Sc replacing Al at the coincidence interface between Al₃Sc(111) and Ru(0001), a single antisite atom per 0.87 nm², 3:13 in-plane cell ratio, misoriented by 16.1°, Ru strained 2.7%/2.7% by r²SCAN (remark: this method missed its lab check; an idealized interface, with no sites tried inside the Ru; the conductor would break within itself first) -> Rice-Wang change in the work of separation per antisite atom, antisite on the Ru fracture surface (negative if embrittling) -0.52 eV, change in the work of separation per area (antisite atom on the Ru fracture surface) -0.10 J/m²
substitutional Cu at an Al site of the coincidence interface joining Al-terminated θ-phase CuAl₂(001) to N-terminated WC-structured TaN(0001), one antisite atom per 1.08 nm², 3:15 coincidence of surface cells, 15° rotation, TaN strained by 0.1% and -3.7% by PBEsol (remark: the same calculation in r2SCAN missed its lab check; an idealized interface, with no sites tried inside the TaN; the fracture surfaces are metastable; the conductor would break within itself first) -> Rice–Wang change in the work of separation per antisite atom on the CuAl₂ fracture surface (negative if embrittling) -0.66 eV
Si substituting for Ni at the coincidence interface of Si-terminated NiSi2(111) with N-terminated TiN(111), one antisite atom per 0.88 nm², 7:12 coincidence of surface cells, 10.9° rotation, TiN strained by -2.8% and -2.8% by r²SCAN (remark: this method missed its lab check; an idealized interface, with no sites tried inside the TiN; the conductor would break within itself first; the fracture surfaces are metastable) -> Rice–Wang change in the work of separation per antisite atom on the NiSi₂ fracture surface (negative if embrittling) -1.68 eV, change in the work of separation per unit area, antisite atom on the NiSi₂ fracture surface -0.31 J m-2